DFT results

gas-phase methyl/chloride exchange between (CH3C5H4)Pt(CH3)3 and TiCl4, forming (CH3C5H4)Pt(CH3)2Cl and Ti(CH3)Cl3
functional: ωB97X-D3(BJ)
Pt-Cl distance (new bond in the first product): 2.32 Å
Pt-Cl Mayer bond order (new bond in the first product): 0.79
Hirshfeld charge on the Pt in the first product: 0.49 e
Ti-C distance (new bond in the second product): 2.01 Å
Ti-C Mayer bond order (new bond in the second product): 1.20
Hirshfeld charge on the Ti in the second product: 0.45 e